{"compound": "SbF3", "space_group": "P4/nmm", "method": "r²SCAN+rVV10", "number of electrons in occupied 5s states per Sb atom": 1.7, "VBM-referenced center of mass of the occupied Sb 5s partial DOS [eV]": -5.89, "number of electrons in occupied 5p states per Sb atom": 1.1, "VBM-referenced center of mass of the occupied Sb 5p partial DOS [eV]": -4.72, "number of electrons in occupied 2p states per F atom": 5.6, "VBM-referenced center of mass of the occupied F 2p partial DOS [eV]": -4.38}